First-principles data

1. Sb7GaAs8 (space group #6): PET-MAD-S 1.6 (machine-learned potential) K_0 37 GPa
2. CaH2O2, sheet: DFT-PBEsol effective mass of electrons 0.74 mₑ
3. NbMnN (space group #109): DFT-PBEsol unit-cell parameter a 4.136 angstrom, c-axis length 7.963 angstrom, volumetric mass density 7.892 g/cm3, mean nearest-neighbour (NN) spacing 1.998 angstrom, distance from niobium to the closest atom in its first coordination shell 2.073 angstrom, maximum first-shell Nb–neighbour separation r_max 2.134 angstrom
4. MgScGaO4 (space group R3m), +0.8% biaxial strain in the (0001) plane: DFT-PBEsol V/N 11.3 Å^3/atom
5. Ge2SbGaTe5 (space group #156), (0001)-plane biaxial strain: -0.75%: WC density of electronic states g(E) within roughly 0.2 eV on either side of the Fermi level 0.303 states/eV per atom
6. TaNbV2O10 (space group #6), (100)-plane biaxial strain: +1%: DFT-PBE effective mass of electrons 1.28 mₑ
7. SnHf3O8 (space group #156), (0001)-plane biaxial strain: +1%: DFT (LDA) hole effective mass (harmonic mean over directions) 1.701 mₑ, strain-induced change in total energy 1.440 meV atom⁻¹, average in-plane stress (tensile positive) 0.876 GPa
8. Pt3PdSi4 (space group #6), (010)-plane biaxial strain: +2.25%: DFT-PBE calculated VBM–CBM gap 0.00 eV
9. wurtzite aluminum phosphide: GW (G0W0 from PBE) calculated VBM–CBM gap 2.76 eV [lab value: AlP (F-43m): band gap = 2.5 eV (300 K)]
10. GeSi3O8 (space group #10), ε_biax = +2% in the (001) plane, all other strains zero: DFT-PBEsol effective mass of electrons 0.38 mₑ
11. LaSiGeTaO8 (space group I-4m2): DFT-PBEsol (remark: doubtful) hole effective mass (harmonic mean over directions) 0.986 mₑ
12. TaW (space group #65), ε_biax = +2.4% in the (001) plane, all other strains zero: rev-vdW-DF2 (remark: without LO-TO splitting) maximum zone-center phonon frequency (no LO-TO splitting) 175 cm-1
13. Ba2FeAl6O12 (space group #148): DFT-r2SCAN largest atomic spin magnetic moment 3.710 μ_B
14. CoCu (space group P-3m1): DFT-PBE bare c-axis plasma frequency ω_p,c 5.835 eV, direction-averaged resistivity scaling figure of merit (ρ_0λ) 8.043 10⁻¹⁶ Ω m², bulk resistivity × MFP, basal plane 7.171 10⁻¹⁶ Ω m², c-axis resistivity–mean free path product 10.63 10⁻¹⁶ Ω m²
15. gamma-Si3N4 (space group Fd-3m): PBEsol+D3 (remark: doubtful) hole effective mass (harmonic mean over directions) 0.740 mₑ
16. GeTiO3 (space group #99): mBJ calculated VBM–CBM gap 2.31 eV